At the ωB97M(2)//PBE0-D3(BJ) level, the gas-phase reaction CH2Cl2 → CH2Cl + Cl shows a bond dissociation enthalpy at 298 K of 330.6 kJ/mol. According to r2SCAN, H_i in a supercell of m-HfO2(001) between TaC(001) electrode slabs (inside the monoclinic HfO2 film, 9.1 Å off the outer plane of electrode atoms at interface no. 1, 7.5×10¹³ defects per square centimeter) (remark: one site in one model; only one void was searched; not checked against measurements) has a formation energy at the electrode's Fermi level (against H2 molecules) of 0.64 eV. According to r2SCAN+rVV10, a freestanding (011)-oriented monoclinic HfO2 (P21/c) thin film with a thickness of 8 cation layers (3 H2O adsorbed on each surface per 37 Å² cell) (remark: this method missed its lab check) has a surface energy (mean of both faces, relative to the crystal and free H2O at 0 K) of -0.18 J/m2 and an energy change from the bare film (per H2O taken up, negative if favorable) of -1.680 eV. At the RPBE level, a single Ru adatom at an A-type step on Ru(0001) (remark: the same calculation in r2SCAN+rVV10 missed its lab check on barriers) shows a hopping barrier on the upper terrace of 0.610 eV, a hopping barrier along the step's foot of 1.068 eV, a barrier for descending the step by a hop, from its upper edge of 0.918 eV, a Ehrlich-Schwoebel barrier by a hop (descent saddle less terrace saddle) of 0.405 eV, a barrier for descending the step by exchange, from its upper edge of 0.560 eV and a Ehrlich-Schwoebel barrier by exchange (descent saddle less terrace saddle) of 0.047 eV. At the PBEsol on r2SCAN geometries level, interstitial N (0.7 Å outside the electrode's outer plane; nearest its centre are N at 0.0 Å, N at 1.4 Å and Ti at 2.0 Å) in a stack of TiN(001)/monoclinic ZrO2(010)/TiN(001) capacitor with excess oxygen (5.5 atoms/nm²) (remark: atoms' shifts narrowly missed their lab check; one small model of the interface; includes a wider rearrangement of the stack) shows an initial-state N 1s binding-energy shift caused by the defect (one atom 2.7 Å from the defect's centre) of -0.22 eV, an initial-state Ti 2p binding-energy shift caused by the defect (one atom 2.9 Å from the defect's centre, the lower in value of 2 sorts there) of -0.34 eV, an initial-state Ti 2p binding-energy shift caused by the defect (one atom 2.9 Å from the defect's centre, the higher in value of 2 sorts there) of -0.12 eV, an initial-state O 1s binding-energy shift caused by the defect (one atom 2.9 Å from the defect's centre) of -0.04 eV, an initial-state Ti 2p binding-energy shift caused by the defect (one atom 3.0 Å from the defect's centre) of -0.01 eV and an initial-state N 1s binding-energy shift caused by the defect (one atom 3.2 Å from the defect's centre, the lower in value of 2 sorts there) of -0.34 eV. At the rev-vdW-DF2//r2SCAN+rVV10 level, ZnEt2 adsorbed on bare rutile SnO2(110) (coverage 0.78 per nm², reacted: split into ZnC2H5 (on O) and C2H5 (on O), 1 Zn-C bond opened) (remark: not checked against measurements; electrons probably enter the slab's conduction band, so it's sensitive to the cell and method; depends on the slab's thickness; other products may be lower) shows a reactive adsorption energy from the gas (negative if exothermic) of -3.22 eV. At the HSE06-D3(BJ)//r2SCAN+rVV10 with a ωB97M-V cluster correction level, the etch step (*Ge)2(*GeH)SiH + Cl2(g) → (*Ge)2SiHCl + *GeHCl (Cl2 breaking the Si-Ge dimer bond) on Si0.5Ge0.5(100)-(2×1), with one H on each dimer atom (at a site where one Si atom starts bonded to H at 1.49, Ge at 2.38, Ge at 2.39, Ge at 2.44 Å, 1.22 nm² cell) (remark: r2SCAN+rVV10 missed its lab check on barriers; a lower path may exist; one random arrangement of the alloy) shows an activation barrier (from the adsorbed state) of 0.78 eV, a transition-state energy (relative to the separated reactants) of 0.62 eV, a reverse barrier of 3.90 eV and an overall barrier (largest rise from any state to a later one) of 0.78 eV. According to HSE06-D3(BJ)//r2SCAN+rVV10, the reaction O-WF5* + H2O2 → O-WF4(OOH)* + HF (co-reactant's ligand exchange; following O-H* + WF6 → O-WF5* + HF; the grafted W is bonded to one O of the surface) on α-cristobalite SiO2(101) surface with a single-silanol density of 4.9 nm⁻² (periodic surface cell, 1.63 nm²) (remark: r2SCAN+rVV10 missed its lab check on barriers; a lower path may exist) has an activation barrier (from the adsorbed state) of 1.05 eV, a transition-state energy (relative to the separated reactants) of 0.32 eV, a reverse barrier (from the adsorbed products) of 0.03 eV and an overall barrier (largest rise from any state to a later one, desorption included) of 1.05 eV. According to HSE06, an oxygen divacancy in cubic Sc2O3 (minimum-energy configuration at every charge state) (remark: the supercell may bias an open shell's anisotropy; not checked against measurements) has a transition level above the valence band top at a hydrostatic volume change of -1.5% (+1/0) of 4.396 eV, a transition level above the valence band top at a hydrostatic volume change of +1.5% (+1/0) of 4.418 eV, a transition level above the valence band top at -2% biaxial strain in the (001) plane in the most favourable orientation (+1/0) of 4.312 eV, a transition level above the valence band top at +2% biaxial strain in the (001) plane in the most favourable orientation (+1/0) of 4.346 eV, a transition level above the valence band top at -1% strain under uniaxial stress along [110] in the most favourable orientation (+1/0) of 4.413 eV and a transition level above the valence band top at +1% strain under uniaxial stress along [110] in the most favourable orientation (+1/0) of 4.403 eV. According to DD-PBE0 on HSE06 geometries, substitutional Sn neighboring substitutional N in Si-I (charge 0, spin 1/2, about C3v symmetry, nucleus: Si with 4 Si at 2.35 to 2.36 Å, 6.0 Å from the atom with the most spin, mean of 3 alike) has a net spin on the atom (in its Voronoi cell) of 0.016 electrons. At the PBEsol (partly with r2SCAN force constants) + T-matrix and Boltzmann transport level, a vacancy on O's site in ZnInGaO4 [R3m] (ordered model, (1 Ga + 3 In)-coordinated O site, charge +2, no free-carrier scattering, averaged over directions) (remark: the same calculation in r2SCAN missed its lab check on dopants that give free carriers; the defect's scattering is probably a little low; the real, disordered material conducts heat much less well; a lower structure may have been missed; this charge state may not be the stable one) shows a threshold defect concentration (lowering the lattice thermal conductivity at 300 K by 10%) of 5.1e+19 cm⁻³. According to rev-vdW-DF2, Al(C2H5) on Al-terminated γ-TiAl(110) has a net Bader charge on the adsorbate of -0.11 e, a work function change on adsorption (one adsorbate per 1.37 nm²) of -0.12 eV and a highest harmonic wavenumber of the adsorbate of 2985 cm-1. According to LAK, AlWB MAB phase (relaxed using the r2SCAN functional, c the shortest axis and b the longest) has a mean Fermi velocity of 5.79 ×10⁵ m/s. According to binary-encounter-Bethe (BEB) theory on Hartree-Fock orbitals with an ωB97M-V threshold, gaseous Ni(MeCp)(allyl) (name: (allyl)(methylcyclopentadienyl)nickel) (remark: not checked against measurements; its ionization threshold is unsure; Hartree-Fock's electronic state may differ from DFT's) has a total electron-impact ionization cross section at 8 eV of 0.297 Å², a total electron-impact ionization cross section at 10 eV of 1.13 Å², a total electron-impact ionization cross section at 12 eV of 2.16 Å², a total electron-impact ionization cross section at 15 eV of 3.94 Å², a total electron-impact ionization cross section at 20 eV of 7.89 Å² and a total electron-impact ionization cross section at 30 eV of 14.2 Å². At the optB88-vdW//rev-vdW-DF2 level, the reaction Rh(CH2CHCH2)(CH2CHCH)* → Rh(CH2CHCH2)* + CH2CHCH* on Rh(211) (remark: this method puts whole depositions too far uphill) shows a reaction energy (each species adsorbed separately) of -0.10 eV. According to rev-vdW-DF2, substitutional Ru at the Si site 3.8 Å below the Co/Si-terminated CoSi2(110) surface has a height of Ru above the clean surface's top atoms of -3.79 Å, a displacement of Ru from the lattice site of 0.01 Å, a distance from Ru to the nearest Co of 2.29 Å, a distance from Ru to the nearest Si of 2.67 Å, a Bader charge of Ru of -0.12 e and a largest displacement of a host atom of 0.09 Å. At the r2SCAN level, an O atom (bonded to 1 In, 1 Ga and 1 Zn; 2.84 Å from the defect) at an O vacancy (charge +2; the missing O was bonded to 3 Ga; nearest metals Ga at 2.5 Å, Ga at 2.6 Å, Ga at 2.8 Å, Zn at 3.5 Å and Ga at 3.6 Å) in amorphous phase of In-Ga-Zn-O with 1:2:1 cation stoichiometry (remark: not checked against measurements; a learned potential made the glass; includes a lasting rearrangement of the glass; without the cell's charged background, about 0.2 eV higher per unit of positive charge; with the core hole its sign may differ) shows an initial-state O 1s binding-energy shift (relative to its element's mean in the defect-free film) of 0.04 eV and an initial-state O 1s binding-energy shift (relative to the same atom without the defect) of 0.20 eV. At the rev-vdW-DF2 level, an adlayer of SiH on Mo/Si-terminated tetragonal MoSi2(110) (1.25 nm² cell) shows a work function (0.8 per nm²) of 4.48 eV, a mean Bader charge per adsorbate (0.8 per nm²) of -0.29 e, a work function (2.4 per nm²) of 4.59 eV, a mean Bader charge per adsorbate (2.4 per nm²) of -0.11 e, a work function (5.6 per nm²) of 4.62 eV and a mean Bader charge per adsorbate (5.6 per nm²) of -0.09 e. At the HISS level, an O vacancy with added 2 H near the interface of SiO2 on the polar faces of 4H-SiC (0.9 Å into the amorphous SiO2 from interface 1, the Si face, (0001), of 4H-SiC against SiO2) (remark: one site in one model; one charge is only metastable; the passivant doesn't stay bonded at the defect; the same calculation in HSE06 missed its lab check) shows a transition level above valence band of 4H-SiC (+4/+2) of -0.20 eV and a transition level above valence band of 4H-SiC (+3/+2) of -1.03 eV. At the ωB97M-V//ωB97X-D3(BJ) level, gaseous LaO (name: lanthanum monoxide) shows a La 6s share of the orbital emptied by vertical ionization of 85 %, a share of the orbital emptied by vertical ionization that lies outside the free atoms' occupied shells of 12 % and a root-mean-square radius of the orbital emptied by vertical ionization of 2.5 Å. At the rev-vdW-DF2 level, the cleavage of adsorbed BN(C(CH3)(NCH3))(CH3) into surface-bound N,N'-dimethylacetamidinate and B* on the (111) face of iridium (Me-amd: N,N'-dimethylacetamidinate) (remark: not checked against measurements) shows a reaction energy (each species adsorbed separately) of 0.85 eV. At the r2SCAN+rVV10 level, Si(nPr)Cl3 adsorbed on TiN(111), with a full layer of NH in the places of the next N (undissociated, 1.08 molecules/nm²) (remark: an idealized termination) shows a shortest nonbonded distance from adsorbate Cl to surface H of 2.76 Å. At the PBE0-D3(BJ) level, the gas-phase reaction LaCl2(OH) → LaCl2 + OH (remark: not checked against measurements) shows a bond dissociation enthalpy at 298 K of 524.4 kJ/mol and a reaction entropy at 298 K and 1 bar of 134 J/(mol K). According to HSE06, a Mo substitutional on Y in rhombohedral YOF has a zero phonon line (electron capture at charge +2) of 3.97 eV, a relaxation energy (electron capture at charge +2) of 1.40 eV, a mean phonon energy (electron capture at charge +2) of 80 meV, a lower bound on the Huang Rhys factor (electron capture at charge +2) of 17.4, a classical barrier to nonradiative capture (electron capture at charge +2) of 1.18 eV and an emission peak if radiative (electron capture at charge +2) of 2.57 eV.